First-principles data

When the point defect P_Se (site 2 of 3) in MoWSSe3 in P3m1, no. 156 (sublattice concentration 1/12) is calculated with PBE+D3(BJ), the cell parameter a is 3.250 Å, the c lattice constant is 12.39 Å, the doped-site bond distance d_avg, averaged over the 3 nearest neighbours is 2.428 Å and the volume change per atom is -1.399 %.

We ran DFT (PBE) on the point defect Ga_Zn in stannite-type SnZnCu2S4 (sublattice concentration 1/4) and found that its cell parameter a is 5.505 Å, its c lattice constant is 10.89 Å and its volume change per atom is 0.865 %.

When Au in Im-3m is calculated with DFT (PBE), the cell parameter a is 3.304 Å, the crystallographic density D_x is 18.13 g/cm^3, the mean nearest-neighbour distance is 2.861 Å and the shortest interatomic distance is 2.861 Å. When Au (fcc, Fm-3m) is measured, the density is 19.29 g/cm³ (273 K).

We ran DFT (PBEsol) on TiSrO3 in Pm, no. 6 and found that its cell parameter a is 3.894 Å, its unit cell dimension b is 3.894 Å and its c lattice constant is 3.905 Å.

We ran DFT (PBEsol) on a (111) film of Ta (about 13 Å thick) and found that its cell parameter a is 4.642 Å, its mean nearest-neighbour distance is 2.737 Å and its thickness between the outermost atoms is 11.75 Å.

We ran DFT (PBE) on Ni3Pd2 in I4/mmm, no. 139 and found that its cell parameter a is 2.675 Å, its c lattice constant is 17.83 Å, its crystallographic density D_x is 10.12 g/cm^3, its mean nearest-neighbour distance is 2.528 Å and its shortest interatomic distance is 2.458 Å.

We ran PBE+D3(BJ) on the point defect Ta_W (next to 6 S) in WSeS in P3m1, no. 156 (sublattice concentration 1/12) and found that its cell parameter a is 3.236 Å, its c lattice constant is 18.44 Å, its doped-site bond distance d_avg, averaged over the 6 nearest neighbours is 2.447 Å and its volume change per atom is 0.039 %.

When the point defect Ga_Ge (next to 6 Ge, 2 Ti and 4 W) in TiWGe2 in Pmm2, no. 25 (25% Ga substitution) is calculated with DFT (r2SCAN), the cell parameter a is 3.087 Å, the unit cell dimension b is 4.172 Å, the c lattice constant is 4.856 Å, the doped-site bond distance d_avg, averaged over the 12 nearest neighbours is 2.822 Å and the volume change per atom is -0.214 %.

We ran PBE+D3(BJ) on the point defect Nb_W (site 3 of 3) in W3TaS4Se4 in P3m1, no. 156 (sublattice concentration 1/9) and found that its cell parameter a is 3.266 Å, its c lattice constant is 24.66 Å, its doped-site bond distance d_avg, averaged over the 6 nearest neighbours is 2.513 Å and its volume change per atom is 0.502 %.

We ran rev-vdW-DF2 on PtTe in R-3m, no. 166 and found that its cell parameter a is 3.986 Å and its c lattice constant is 20.21 Å. When PtTe (R-3m) is measured, a = 3.963, c = 19.983 Å (ZrCl type, monoclinic structure described in idealised rhombohedral symmetry, hexagonal axes).

We ran DFT (PBEsol) on ZnCo2S4 in Fd-3m and found that its cell parameter a is 9.485 Å.

When TaNbS4 in P63/mmc is calculated with PBE+D3(BJ), the cell parameter a is 3.311 Å and the c lattice constant is 22.99 Å.